Simulation summary

Task: estimate the one-shot HSE06 on r²SCAN+rVV10 orbitals and geometries result for a substrate-free HfO2 film with a thickness of 8 cation layers, cut parallel to the (101) plane of the polar Pca21 crystal (polar axis [001], H2O-covered surfaces (3 H2O/36 Å² each)) (remark: not checked against measurements; includes the effect of the field from its faces' net charge; it may have no barrier to the lower form; only metastable).
Answer: surface excess energy per unit area relative to the parent crystal and gaseous H2O at 0 K, averaged over both sides 0.234 J/m2 and energy measured from the monoclinic (P21/c) bulk and a reservoir of free H2O at 0 K 138.3 meV per cation

Q: What does r²SCAN+rVV10 give for a free-standing (101) film of 8 cation layers cut from polar orthorhombic (Pca21) ZrO2 (polar axis c, with 2 H2O taken up on each face per 37 Å² cell) (remark: not checked against measurements; includes the effect of the field from its faces' net charge; it may have no barrier to the lower form; only metastable)?
A: The surface excess energy per unit area relative to the parent crystal and gaseous H2O at 0 K, averaged over both sides is 0.583 J/m2, the energy measured from the monoclinic (P21/c) bulk and a reservoir of free H2O at 0 K is 203.4 meV per cation and the E − E_min (E_min: lowest energy found for this film) is 107 meV per cation.